Simulation summary

r2SCAN+D3(BJ) predicts that Ga4NAs3 (Amm2) has a density of states N(E) averaged over approximately E_F ± 0.2 eV of 0.097 states/eV per atom.
LAK gives tetragonal Ru2CuAl (P4/mmm) a density of states N(E) averaged over approximately E_F ± 0.2 eV of 0.771 states/eV per atom and an avg. Fermi velocity v_F of 3.792 10⁵ m/s.
r2SCAN+rVV10 predicts that NbWSe2Te2 (P3m1) has a density of states N(E) averaged over approximately E_F ± 0.2 eV of 0.525 states/eV per atom.
LDA predicts that orthorhombic Ni2CuIn3 (Cmmm) has a density of states N(E) averaged over approximately E_F ± 0.2 eV of 0.455 states/eV per atom.
LDA gives cubic HfIr3 (Pm-3m) a density of states N(E) averaged over approximately E_F ± 0.2 eV of 0.716 states/eV per atom and an avg. Fermi velocity v_F of 4.967 10⁵ m/s.
OFR2 predicts that tetragonal Sn3Ge2C (I-4m2) (-2% [001] uniaxial strain) has a density of states N(E) averaged over approximately E_F ± 0.2 eV of 0.130 states/eV per atom.
HSE06 predicts that tetragonal ruthenium sesquisilicide (I4/mmm) has a density of states N(E) averaged over approximately E_F ± 0.2 eV of 0.231 states/eV per atom, a spin polarization near E_F of 41.39 % and a largest atomic spin magnetic moment of 0.738 μB.
rMS-RPBEl predicts that orthorhombic Zr4PdAg (Cmmm) has a density of states N(E) averaged over approximately E_F ± 0.2 eV of 0.589 states/eV per atom.
PBEsol predicts that SrPt2Zn3 (P6/mmm) (+1.12% shear strain between [11-20] and [1-100]) has a density of states N(E) averaged over approximately E_F ± 0.2 eV of 0.346 states/eV per atom, a strain-induced change in total energy of 0.311 meV atom⁻¹ and a shear stress component of 0.484 GPa.
OFR2 predicts that rhombohedral Ta3Mn2 (R-3m) has a density of states N(E) averaged over approximately E_F ± 0.2 eV of 0.535 states/eV per atom.
TPSS gives cubic Ti3PtN (Pm-3m) a density of states N(E) averaged over approximately E_F ± 0.2 eV of 0.743 states/eV per atom.
optB88-vdW gives tetragonal Si2CGe (P-4m2) (-1% [100] uniaxial strain) a density of states N(E) averaged over approximately E_F ± 0.2 eV of 0.052 states/eV per atom.
LDA gives monoclinic iron chromium sulfide (C2/m) (ε_biax = -2.4% in the (001) plane) a density of states N(E) averaged over approximately E_F ± 0.2 eV of 0.675 states/eV per atom.
PBEsol predicts that orthorhombic InAl5 (Pmmm) (at the lattice parameters of AgAl5) has a density of states N(E) averaged over approximately E_F ± 0.2 eV of 0.382 states/eV per atom.
PBEsol predicts that PbGe2Si5 (P3m1) has a density of states N(E) averaged over approximately E_F ± 0.2 eV of 0.214 states/eV per atom, an arithmetic mean of the Voigt and Reuss shear moduli of 31.57 GPa, a polycrystalline Young's modulus (Hill) of 82.64 GPa, a c11 of 116.2 GPa, a c12 of 55.72 GPa and a c13 of 44.65 GPa.
LDA predicts that tetragonal FeCoNi2 (P4/mmm) (ε_biax = +2% in the (001) plane) has a density of states N(E) averaged over approximately E_F ± 0.2 eV of 0.912 states/eV per atom, an avg. Fermi velocity v_F of 2.836 10⁵ m/s, a spin polarization near E_F of -51.72 %, a largest atomic spin magnetic moment of 2.568 μB, a strain-induced change in total energy of 8.330 meV atom⁻¹ and an average in-plane stress (tensile positive) of 6.066 GPa.